We ran rVV10 on Au$_\text{Ag}$ in orthorhombic silver tricyanomethanide [Ima2, orthorhombic] (1 in 6) and found that its calculated max. energy gap near E$_F$ is 2.756 eV and its calculated occupied-unoccupied gap is 2.756 eV.
We ran DFT-HSE06 on tetragonal ordered In$_{0.8}$Ga$_{0.2}$As$_{0.8}$Sb$_{0.2}$ [I$\bar{4}$m2, tetragonal] (remark: doubtful: it includes the strain energy of another functional's geometry) and found that its formation energy is -0.32 eV/atom.
We ran DFT-PBEsol on Zn substituting for Co in Ir2CoNi [I4/mmm] (11.1% Zn) (remark: doubtful) and found that its net spin magnetic moment per cell is 2.087 μ_B.
We ran PET-OMAD-S (machine-learned potential) on B$_\text{i}^{0}$ in orthorhombic Mo$_3$Ti$_5$ [Pmm2, orthorhombic] (32-atom cell, Mo-rich) and found that its defect formation enthalpy ΔH$_f$ is -0.05 eV.
We ran r2SCAN+SOC on the (110) face of monoclinic Au$_4$Y [C2/m, monoclinic] (10.6 Å film) (remark: doubtful: it includes the strain energy of another functional's geometry) and found that its surface energy is 1.30 J/m².
When Va$_\text{Ga}^{0}$ (next to 3 As and 1 P) in trigonal ordered Ga$_{0.75}$Al$_{0.25}$P$_{0.25}$As$_{0.75}$ [P3m1, trigonal] (32-atom cell) is calculated with DFT-r2SCAN, the mean radial displacement of the defect's first coordination shell (positive outward) is -0.078 angstrom and the maximum change in position of a host atom is 0.107 angstrom.
When a neutral As-on-P antisite in Al5P2AsSb2 [Imm2] (70-atom cell, from the pure elements) is calculated with DFT (LDA) (remark: doubtful: it includes the strain energy of another functional's geometry), the defect formation enthalpy ΔH$_f$ is 0.13 eV.
We ran DFT (LDA) on tetragonal SnZn$_2$AuSr [I4mm, tetragonal] and found that its near-Fermi-level density of states (DOS, window half-width ≈ 0.4 eV) is 0.382 states/eV per atom.
We ran DFT-PBEsol on the (001) face of monoclinic In$_2$PdSr$_2$ [C2/m, monoclinic] (11.0 Å film) (remark: doubtful) and found that its near-Fermi-level density of states (DOS, window half-width ≈ 0.2 eV) is 0.761 states/eV per atom.
We ran PET-OMAD-S (machine-learned potential) on Al$_\text{In}^{0}$ (site 1 of 2) in orthorhombic AlIn$_2$Sc$_4$N$_7$ [Imm2, orthorhombic] (28-atom cell, from the pure elements) and found that its defect formation enthalpy ΔH$_f$ is -2.84 eV.
We ran BEEF-vdW on Va$_\text{O}^{0}$ (site 3 of 8) in monoclinic Ti$_3$NbO$_8$ [Cm, monoclinic] (36-atom cell) and found that its near-Fermi-level density of states (DOS, window half-width ≈ 0.4 eV) is 0.530 states/eV per atom.
When O$_\text{i}^{0}$ in cubic ordered Sc$_2$Cd$_{0.5}$Zn$_{0.5}$O$_4$ [F$\bar{4}$3m, cubic] (28-atom cell, from the pure elements) is calculated with rSCAN (remark: doubtful: it includes the strain energy of another functional's geometry), the defect formation enthalpy ΔH$_f$ is 1.41 eV.
When a 2D sheet of monoclinic Co$_2$TeO$_3$Cl$_2$ [P2$_1$/m, monoclinic] (2 layers) is calculated with DFT-HSE06, the largest atomic spin magnetic moment is 2.662 μ_B.
We ran AM05 on Ge$_\text{Al}$ in cubic AlPd [P2$_1$3, cubic] (1 in 16) and found that its near-Fermi-level density of states (DOS, window half-width ≈ 0.4 eV) is 0.219 states/eV per atom.
We ran DFT-HSE06 on Al$_\text{Sn}$ in tetragonal Sn$_2$Pd$_9$Hf [P4/mmm, tetragonal] (1 in 4) (remark: doubtful: it includes the strain energy of another functional's geometry) and found that its ΔE$_{sub}$ is -0.47 eV.
When Fe$_\text{Ga}$ (3-fold site) in rhombohedral Ga$_5$Sr$_6$N [R$\bar{3}$c, rhombohedral] (1 in 10) is calculated with HSEsol, the net spin magnetic moment per cell is 1.579 μ_B and the largest atomic spin magnetic moment is 3.047 μ_B.